At the r²SCAN+rVV10 level, an unsupported (110) nanosheet comprising 8 cationic layers of orthorhombic Pca21-ZrO2 (polar axis c, with 2 H2O taken up on each face per 37 Å² cell) (remark: not checked against measurements) shows a distance between cation planes 1 and 2, counting inward from the surface (average of top and bottom faces) of 1.603 Å, a distance between cation planes 2 and 3, counting inward from the surface (average of top and bottom faces) of 2.038 Å, a distance between cation planes 3 and 4, counting inward from the surface (average of top and bottom faces) of 1.617 Å and a distance between cation planes 4 and 5, counting inward from the surface (average of top and bottom faces) of 2.042 Å. According to r²SCAN ΔSCF on r²SCAN+rVV10 geometries, a C atom (in C2H6In; bonded to 3 H and In; one of 2 alike) of the adsorbed product of the step O-H* + InMe3 → O-InMe2* + CH4 on hydroxyl-covered wurtzite-type ZnO(0001) bearing 5.6 bridge-bonded OH groups per square nanometer (coverage 0.92 per nm²) (remark: not checked against measurements; the slab has an unscreened polarization field; the product may have lower forms) has a C 1s CLS (ref.: C bonded to 3 H and In in InMe3 gas) of -2.26 eV, an initial-state part of the C 1s shift (relative to C bonded to 3 H and In in gaseous InMe3) of -1.20 eV and a final-state (screening) part of the C 1s shift (relative to C bonded to 3 H and In in gaseous InMe3) of -1.06 eV.